aluminum selenide AlSe, sheet, -1% in-plane biaxial strain by rev-vdW-DF2 -> lowest zone-centre optic mode frequency (negative when imaginary) 59.62 cm-1